Computed values

Within DFT (r2SCAN), HfTi2Al (P4/mmm) is found to have an elastic modulus c11 of 153 GPa, an elastic modulus c12 of 78.1 GPa, an elastic modulus c13 of 79.8 GPa, an elastic modulus c33 of 161 GPa, an elastic modulus c44 of 85.1 GPa and an elastic modulus c66 of 104 GPa.

Ta₃Mn₂Fe (P4/mmm, No. 123) was studied in DFT (r2SCAN), where its spectral reflectance R(λ) at 450 nm equals 58 %, its spectral reflectance R(λ) at 550 nm equals 57 %, its spectral reflectance R(λ) at 633 nm equals 56 % and its spectral reflectance R(λ) at 650 nm equals 56 %.

LaCe₂GeN₅ (I4/mcm, No. 140) was studied in r²SCAN shifted to the HSE06 gap, where its calculated absorption onset relative to the band gap equals 0.17 eV, its threshold energy for direct absorption of 10 per micrometer equals 2.33 eV, its direct-transition absorption coefficient α(589 nm) equals 2.3 per μm and its limiting efficiency of a 0.5-micrometre-thick solar cell based on the direct absorption spectrum equals 20.4 %.

Within DFT (r2SCAN), Y₂ScPd (P4/mmm, No. 123) is found to have a heat of formation of -0.4 eV/atom.